amorphous In-Ga-Zn oxide (In:Ga:Zn = 2:1:3), O atom (bonded to 3 In and 1 Zn; 3.13 Å from the defect) at interstitial H (charge +1; as a hydroxyl; nearest metals Zn at 2.3 Å, Zn at 2.5 Å, Zn at 2.5 Å, Zn at 2.6 Å and Ga at 2.8 Å) by LAK on r²SCAN geometries (remark: such values missed their lab check; a learned potential made the glass) → quadrupole coupling C_Q of ¹⁷O 3.42 MHz
a-InGaZnO (In:Ga:Zn = 2:1:1), O atom (bonded to 1 In and 2 Ga; 3.87 Å from the defect) at an O vacancy with one H 2.3 Å away (charge -1; as H on metal; the missing O was bonded to 1 In, 1 Ga and 1 Zn; the metals nearest to the vacant site are Ga at 1.6 Å, In at 1.8 Å, Zn at 2.6 Å, Zn at 2.9 Å and Ga at 3.4 Å) by HSE06 on r²SCAN geometries (remark: such values missed their lab check; a learned potential made the glass; metals trap two of the electrons, and in HSE06 such forms are almost never as stable as charge +1) → quadrupole coupling C_Q of ¹⁷O 5.19 MHz
a-InGaZnO (In:Ga:Zn = 3:2:1), O atom (bonded to 3 In; 3.71 Å from the defect) at an O vacancy (charge 0; the missing O was bonded to 2 In, 1 Ga and 1 Zn; nearest metals Zn at 1.5 Å, Ga at 1.7 Å, In at 2.2 Å, In at 2.7 Å and In at 3.2 Å) by r2SCAN meta-GGA (remark: such values missed their lab check; a learned potential made the glass) → quadrupole coupling C_Q of ¹⁷O 5.10 MHz, field-gradient asymmetry η 0.45
amorphous oxide of Ga and Zn in the atomic ratio 5:1, O atom (bonded to 3 Ga; 2.63 Å from the defect) at an O vacancy (charge 0; the missing O was bonded to 3 Ga; nearest metals Ga at 1.4 Å, Ga at 1.6 Å, Ga at 2.6 Å, Ga at 3.3 Å and Ga at 3.3 Å) by HSE06 on r²SCAN geometries (remark: such values missed their lab check; a learned potential made the glass; includes a lasting rearrangement of the glass) → quadrupole coupling C_Q of ¹⁷O 5.73 MHz
a-InGaZnO (In:Ga:Zn = 1:4:1), O atom (bonded to 3 Ga; 2.34 Å from the defect) at an O vacancy (charge 0; the missing O was bonded to 3 Ga; nearest metals Ga at 1.5 Å, Ga at 1.7 Å, Ga at 2.5 Å, Ga at 3.3 Å and Ga at 3.5 Å) by LAK on r²SCAN geometries (remark: such values missed their lab check; a learned potential made the glass) → quadrupole coupling C_Q of ¹⁷O 4.33 MHz
a-InGaZnO (In:Ga:Zn = 4:1:1), O atom (bonded to 1 In, 1 Ga and 1 Zn at 1.85 to 2.13 Å), defect-free, quenched sample 6 by r2SCAN meta-GGA (remark: such values missed their lab check; a learned potential made the glass) → quadrupole coupling C_Q of ¹⁷O 4.24 MHz, field-gradient asymmetry η 0.44
a-InGaZnO (In:Ga:Zn = 5:1:3), O atom (bonded to 2 In, 1 Ga and 1 Zn; 3.11 Å from the defect) at an O vacancy with one H 3.0 Å away (charge -1; as H on metal; the missing O was bonded to 1 Ga and 2 Zn; the metals nearest to the vacant site are Ga at 1.6 Å, Zn at 1.7 Å, Zn at 2.0 Å, Zn at 3.0 Å and Zn at 3.2 Å) by HSE06 on r²SCAN geometries (remark: such values missed their lab check; a learned potential made the glass; it may ionize in a larger cell; metals trap two of the electrons, and in HSE06 such forms are almost never as stable as charge +1) → quadrupole coupling C_Q of ¹⁷O -1.70 MHz
amorphous oxide of In and Ga in the atomic ratio 2:1, O atom (bonded to 1 In and 2 Ga; 3.03 Å from the defect) at an O vacancy (charge 0; the missing O was bonded to 2 In and 1 Ga; nearest metals In at 1.6 Å, Ga at 1.7 Å, In at 2.6 Å, In at 3.3 Å and In at 3.6 Å) by LAK on r²SCAN geometries (remark: such values missed their lab check; a learned potential made the glass) → quadrupole coupling C_Q of ¹⁷O 5.17 MHz
amorphous oxide of In and Ga in the atomic ratio 1:5, O atom (bonded to 3 Ga; 2.87 Å from the defect) at interstitial H (charge -1; as H on metal; nearest metals Ga at 1.6 Å, Ga at 2.3 Å, Ga at 2.4 Å, Ga at 2.9 Å and In at 3.2 Å) by r2SCAN meta-GGA (remark: such values missed their lab check; a learned potential made the glass; usually not the lowest form at this charge) → quadrupole coupling C_Q of ¹⁷O 6.28 MHz, field-gradient asymmetry η 0.34
amorphous Ga-Zn oxide (Ga:Zn = 1:1), O atom (bonded to 1 Ga and 3 Zn at 1.89 to 2.02 Å), defect-free, quenched sample 8 by r2SCAN meta-GGA (remark: such values missed their lab check; a learned potential made the glass) → quadrupole coupling C_Q of ¹⁷O -2.62 MHz, field-gradient asymmetry η 0.48
amorphous oxide of In and Zn in the atomic ratio 1:3, O atom (bonded to 1 In and 3 Zn at 1.94 to 2.24 Å), defect-free, quenched sample 5 by r2SCAN meta-GGA (remark: such values missed their lab check; a learned potential made the glass) → quadrupole coupling C_Q of ¹⁷O -2.54 MHz, field-gradient asymmetry η 0.46
amorphous Ga-Zn oxide (Ga:Zn = 1:5), O atom (bonded to 1 Ga and 2 Zn; 3.44 Å from the defect) at interstitial H (charge -1; as a hydroxyl; nearest metals Zn at 2.4 Å, Ga at 2.4 Å, Zn at 2.5 Å, Zn at 2.7 Å and Zn at 2.7 Å) by r2SCAN meta-GGA (remark: such values missed their lab check; a learned potential made the glass; metals trap two of the electrons, and in HSE06 such forms are almost never as stable as charge +1; includes a lasting rearrangement of the glass) → quadrupole coupling C_Q of ¹⁷O 3.69 MHz, field-gradient asymmetry η 0.52
amorphous oxide of In and Ga in the atomic ratio 1:2, O atom (bonded to 1 In and 2 Ga; 3.19 Å from the defect) at an O vacancy (charge +2; the missing O was bonded to 1 In and 2 Ga; nearest metals Ga at 2.0 Å, Ga at 2.3 Å, In at 2.5 Å, Ga at 2.9 Å and Ga at 3.1 Å) by HSE06 on r²SCAN geometries (remark: such values missed their lab check; a learned potential made the glass) → quadrupole coupling C_Q of ¹⁷O 6.59 MHz
amorphous In-Ga-Zn oxide (In:Ga:Zn = 3:1:1), O atom (bonded to 3 In; 2.81 Å from the defect) at an O vacancy holding two H (charge 0; as two H on metals; the missing O was bonded to 2 In and 1 Ga; nearest metals In at 1.8 Å, Ga at 2.0 Å, In at 2.9 Å, Zn at 3.1 Å and In at 3.3 Å) by r2SCAN meta-GGA (remark: such values missed their lab check; a learned potential made the glass; includes a lasting rearrangement of the glass) → quadrupole coupling C_Q of ¹⁷O 3.26 MHz, field-gradient asymmetry η 0.49
amorphous In-Zn oxide (In:Zn = 1:2), O atom (bonded to 1 In and 3 Zn; 3.30 Å from the defect) at an O vacancy (charge +2; the missing O was bonded to 2 In and 2 Zn; nearest metals Zn at 1.9 Å, In at 1.9 Å, Zn at 2.0 Å, In at 2.5 Å and Zn at 3.0 Å) by r2SCAN meta-GGA (remark: such values missed their lab check; a learned potential made the glass) → quadrupole coupling C_Q of ¹⁷O 2.12 MHz, field-gradient asymmetry η 0.20
amorphous In-Zn oxide (In:Zn = 5:1), O atom (bonded to 4 In; 3.02 Å from the defect) at an O vacancy (charge 0; the missing O was bonded to 2 In and 1 Zn; nearest metals In at 1.2 Å, In at 2.1 Å, Zn at 2.2 Å, Zn at 3.1 Å and In at 3.4 Å) by HSE06 on r²SCAN geometries (remark: such values missed their lab check; a learned potential made the glass) → quadrupole coupling C_Q of ¹⁷O 1.90 MHz
amorphous In-Ga-Zn oxide (In:Ga:Zn = 1:1:2), O atom (neighbours Ga at 1.77 Å (which has 4 O), Zn at 1.92 Å (3 O), Zn at 2.01 Å (3 O); 2.58 Å from the defect) at interstitial H (charge -1; as H on metal; nearest metals Zn at 1.7 Å, Zn at 1.8 Å, Zn at 2.8 Å, Zn at 3.0 Å and In at 3.0 Å) by LAK on r²SCAN geometries (remark: such values missed their lab check; a learned potential made the glass; usually not the lowest form at this charge) → quadrupole coupling C_Q of ¹⁷O -4.43 MHz, field-gradient asymmetry η 0.68
am-In$_2$O$_3$, O atom (bonded to 4 In; 2.78 Å from the defect) at an O vacancy (charge +2; the missing O was bonded to 4 In; nearest metals In at 2.1 Å, In at 2.3 Å, In at 2.6 Å, In at 2.7 Å and In at 3.3 Å) by LAK on r²SCAN geometries (remark: such values missed their lab check; a learned potential made the glass) → quadrupole coupling C_Q of ¹⁷O 2.78 MHz
amorphous oxide of Ga and Zn in the atomic ratio 2:1, O atom (bonded to 2 Ga and 1 Zn; 2.79 Å from the defect) at an O vacancy holding one H (charge +1; as H on metal; the missing O was bonded to 2 Ga and 1 Zn; nearest metals Ga at 1.9 Å, Zn at 2.0 Å, Ga at 2.5 Å, Ga at 2.5 Å and Zn at 3.5 Å) by r2SCAN meta-GGA (remark: such values missed their lab check; a learned potential made the glass; includes a lasting rearrangement of the glass) → quadrupole coupling C_Q of ¹⁷O 6.01 MHz, field-gradient asymmetry η 0.56
a-InGaZnO (In:Ga:Zn = 1:3:6), O atom (bonded to 2 Ga and 1 Zn; 2.57 Å from the defect) at interstitial H (charge -1; as a hydroxyl; nearest metals Zn at 2.4 Å, In at 2.6 Å, Ga at 2.6 Å, Ga at 2.6 Å and Zn at 2.7 Å) by r2SCAN meta-GGA (remark: such values missed their lab check; a learned potential made the glass; metals trap two of the electrons, and in HSE06 such forms are almost never as stable as charge +1) → quadrupole coupling C_Q of ¹⁷O 5.03 MHz, field-gradient asymmetry η 0.18
am-Ga$_2$O$_3$, O atom (neighbours Ga at 1.83 Å (which has 4 O), Ga at 1.94 Å (5 O), Ga at 2.09 Å (5 O); 1.63 Å from the defect) at an O vacancy (charge +2; the missing O was bonded to 3 Ga; nearest metals Ga at 1.9 Å, Ga at 1.9 Å, Ga at 2.0 Å, Ga at 3.1 Å and Ga at 3.2 Å) by LAK on r²SCAN geometries (remark: such values missed their lab check; a learned potential made the glass) → quadrupole coupling C_Q of ¹⁷O 4.63 MHz, field-gradient asymmetry η 0.19
a-InGaZnO (In:Ga:Zn = 10:1:1), O atom (bonded to 3 In and 1 Zn; 3.96 Å from the defect) at an O vacancy (charge +2; the missing O was bonded to 4 In; nearest metals In at 2.1 Å, In at 2.2 Å, In at 2.5 Å, In at 2.7 Å and In at 3.0 Å) by LAK on r²SCAN geometries (remark: such values missed their lab check; a learned potential made the glass; includes a lasting rearrangement of the glass) → quadrupole coupling C_Q of ¹⁷O -2.43 MHz
amorphous In-Zn oxide (In:Zn = 1:5), O atom (bonded to 2 In and 1 Zn; 3.62 Å from the defect) at an O vacancy (charge 0; the missing O was bonded to 1 In and 3 Zn; nearest metals Zn at 1.5 Å, Zn at 2.0 Å, Zn at 2.4 Å, In at 2.5 Å and Zn at 3.1 Å) by LAK on r²SCAN geometries (remark: such values missed their lab check; a learned potential made the glass) → quadrupole coupling C_Q of ¹⁷O 5.15 MHz
amorphous oxide of In and Zn in the atomic ratio 1:1, O atom (bonded to 1 In and 3 Zn; 2.73 Å from the defect) at an O vacancy (charge +2; the missing O was bonded to 2 In and 2 Zn; nearest metals Zn at 2.4 Å, In at 2.5 Å, Zn at 2.7 Å, In at 2.8 Å and Zn at 2.9 Å) by HSE06 on r²SCAN geometries (remark: such values missed their lab check; a learned potential made the glass) → quadrupole coupling C_Q of ¹⁷O -2.45 MHz
a-InGaZnO (In:Ga:Zn = 1:3:2), O atom (bonded to 1 Ga and 3 Zn; 3.22 Å from the defect) at interstitial H (charge -1; as a hydroxyl; nearest metals Ga at 2.5 Å, Zn at 2.5 Å, Zn at 2.6 Å, Ga at 2.7 Å and In at 2.9 Å) by HSE06 on r²SCAN geometries (remark: such values missed their lab check; a learned potential made the glass; metals trap two of the electrons, and in HSE06 such forms are almost never as stable as charge +1; includes a lasting rearrangement of the glass) → quadrupole coupling C_Q of ¹⁷O -2.83 MHz
a-InGaZnO (In:Ga:Zn = 2:3:1), O atom (bonded to 2 Ga and 1 Zn; 3.00 Å from the defect) at interstitial H (charge -1; as H on metal; nearest metals Zn at 1.7 Å, Ga at 2.0 Å, In at 2.2 Å, In at 2.3 Å and Zn at 2.9 Å) by HSE06 on r²SCAN geometries (remark: such values missed their lab check; a learned potential made the glass; usually not the lowest form at this charge) → quadrupole coupling C_Q of ¹⁷O 5.06 MHz
amorphous oxide of In and Zn in the atomic ratio 2:1, O atom (bonded to 2 In and 1 Zn; 3.26 Å from the defect) at an O vacancy with one H 2.5 Å away (charge -1; as H on metal; the missing O was bonded to 4 In; the metals nearest to the vacant site are In at 1.6 Å, In at 1.9 Å, In at 2.4 Å, In at 2.6 Å and Zn at 3.6 Å) by HSE06 on r²SCAN geometries (remark: such values missed their lab check; a learned potential made the glass; it may ionize in a larger cell; metals trap two of the electrons, and in HSE06 such forms are almost never as stable as charge +1) → quadrupole coupling C_Q of ¹⁷O 4.97 MHz
a-InGaZnO (In:Ga:Zn = 1:2:1), O atom (bonded to 2 Ga and 1 Zn; 3.28 Å from the defect) at an O vacancy with one H 3.3 Å away (charge -1; as H on metal; the missing O was bonded to 2 Ga and 1 Zn; the metals nearest to the vacant site are In at 1.5 Å, Ga at 1.8 Å, Zn at 2.1 Å, In at 3.2 Å and Ga at 3.3 Å) by r2SCAN meta-GGA (remark: such values missed their lab check; a learned potential made the glass; metals trap two of the electrons, and in HSE06 such forms are almost never as stable as charge +1) → quadrupole coupling C_Q of ¹⁷O 5.66 MHz, field-gradient asymmetry η 0.57
amorphous Ga-Zn oxide (Ga:Zn = 1:2), O atom (neighbours Ga at 1.85 Å (which has 5 O), Zn at 1.89 Å (4 O), Ga at 1.90 Å (5 O); 3.61 Å from the defect) at interstitial H (charge -1; as H on metal; nearest metals Zn at 1.7 Å, Ga at 1.7 Å, Zn at 2.7 Å, Zn at 3.0 Å and Zn at 3.1 Å) by LAK on r²SCAN geometries (remark: such values missed their lab check; a learned potential made the glass; usually not the lowest form at this charge) → quadrupole coupling C_Q of ¹⁷O 3.54 MHz, field-gradient asymmetry η 0.75
amorphous oxide of In and Ga in the atomic ratio 3:1, O atom (bonded to 3 In and 1 Ga at 1.86 to 2.40 Å), defect-free, quenched sample 7 by r2SCAN meta-GGA (remark: such values missed their lab check; a learned potential made the glass) → quadrupole coupling C_Q of ¹⁷O -2.97 MHz, field-gradient asymmetry η 0.31